Calculated properties

LAK with a full core hole on r²SCAN geometries predicts that an O atom (neighbours Ga at 1.85 Å (which has 4 O), Zn at 1.89 Å (4 O), Zn at 1.92 Å (4 O)) in amorphous oxide with a metal composition of In:Ga:Zn = 1:1:4 (quenched sample no. 5, free of defects, convolved with a 1 eV broadening function, energies calibrated on the observed peak of ZnO) (remark: not checked against measurements; a learned potential made the glass) has a cross section at the 1st of 3 maxima in the O K-edge NEXAFS spectrum of 1.10 Mb, an oxygen K-edge photoabsorption cross section at peak 2 of 3 of 0.43 Mb and a peak absorption cross section σ_peak at the oxygen K edge (3rd peak out of 3) of 0.46 Mb.
LAK with a full core hole on r²SCAN geometries gives an O atom (neighbours Ga at 1.86 Å (which has 4 O), Ga at 1.91 Å (4 O), In at 2.16 Å (5 O)) in amorphous In-Ga oxide (In:Ga = 1:2) (defect-free, quenched sample 1, 1 eV broadening, energy scale calibrated to ZnO's measured peak) (remark: not checked against measurements; a learned potential made the glass) a cross section at the 1st of 3 maxima in the O K-edge NEXAFS spectrum of 1.37 Mb, an oxygen K-edge photoabsorption cross section at peak 2 of 3 of 0.79 Mb and a peak absorption cross section σ_peak at the oxygen K edge (3rd peak out of 3) of 0.74 Mb.